compound & space group & system & functional & result \\
\hline
K$_2$HgSiTe$_4$ & #121 & uniaxial strain ε = +0.75% along [001] & HSE06 & cell volume per atom 34.3 Å³ per atom \\
SrSbAsO$_6$ & #149 & +1.5% shear deformation between [1-100] and [0001] & HSE06 & calculated energy band gap 5.02 eV \\